Calculated properties

- melt-quenched amorphous InGaZnO4 (quench rate 270 K/ps), O atom (bonded to 1 In, 1 Ga and 1 Zn at 1.85 to 2.07 Å), defect-free, quenched sample 5: LAK on r2SCAN geometries (remark: such values missed their lab check; a learned potential made the glass) ¹⁷O C_Q 4.10 MHz
- amorphous oxide with a metal composition of In:Ga:Zn = 2:1:1, O atom (bonded to 1 In, 1 Ga and 2 Zn; 2.97 Å from the defect) at an O vacancy holding one H (charge +1; as H on metal; the missing O was bonded to 1 Ga and 2 Zn; nearest metals Ga at 1.9 Å, Zn at 2.0 Å, Zn at 2.8 Å, Zn at 3.0 Å and Zn at 3.3 Å): LAK on r2SCAN geometries (remark: such values missed their lab check; a learned potential made the glass; the sign means little, as η is near 1) ¹⁷O C_Q -2.44 MHz
- amorphous oxide with a metal composition of In:Ga:Zn = 5:1:3, O atom (bonded to 2 In, 1 Ga and 1 Zn at 1.85 to 2.23 Å), defect-free, quenched sample 1: r2SCAN with semicore states (remark: such values missed their lab check; a learned potential made the glass) ¹⁷O C_Q 2.97 MHz